According to r2SCAN+U+rVV10, the (0001) surface of SrNi4O8 (space group R-3m) has a surface energy γ of 0.93 J/m^2.
At the DFT-r2SCAN level, the Al1 Ca2 O6 Ta1(10-17) surface (space group R3, #146) shows a surface energy γ of 1.13 J/m^2.
At the r2SCAN+rVV10 level, Mg2 Sn1 Te4 (space group I-4, #82) shows a crystal density of 4.64 g/cm^3, an E_hull (compound itself excluded from the hull) of 53 meV per atom and an E_coh of 3.07 eV atom⁻¹.
According to r2SCAN+rVV10, La4 Pd2 Te8 Th1 (space group P21, #4) has a bulk elastic modulus of 54 GPa.
According to DFT-r2SCAN, ErAuO2 (space group R-3m) has a formation enthalpy of -2.50 eV atom⁻¹.
At the DFT-r2SCAN level, TiMoC (space group P4/nmm) shows a shear modulus G of 134 GPa and a Young's modulus of 339 GPa.
At the DFT-r2SCAN level, Hf1 Ra1 S3 (space group Pnma, #62) shows an ε_elec from r2SCAN of 6.22.
According to r2SCANh, O36 Re1 Ta11 Y4 (space group P1, #1) has a cell volume per atom of 12.3 Å³/atom.